Simulation summary

crystal & symmetry & theory & Debye temperature from elastic constants [K] \\
\hline
Zn2HgAsI3 & Pm & PET-OMAD-S (machine-learned potential) & 128.7 \\